Calculated properties

silicon (Si), Pt(Si)-Al(Si) pair, μ_tot(q = +1) = 0 μB, μ_tot(q = 0) = 1 μB by DD-r²SCAN => (0/+) thermodynamic transition level above the valence band edge 0.32 eV, (0/+) thermodynamic transition level below the conduction band edge 0.83 eV
o-Hf0.5Zr0.5O2(100)/a-Al2O3 heterostructure, Zr atom (bonded to 6 O at 2.12 to 2.29 Å; 2.1 Å from the defect's centre; 1.4 Å into the orthorhombic Hf0.5Zr0.5O2 from the interface) at an O vacancy (charge -1; spin moment 1 μB; at the interface) in a stack by r²SCAN ΔSCF on HSE06 geometries (remark: atoms' shifts narrowly missed their lab check; one small model of the interface; the alloy is an ordered stand-in; the mean of any spin-split line) => ΔEB(Zr 3d) relative to the same atom in the defect-free system -2.24 eV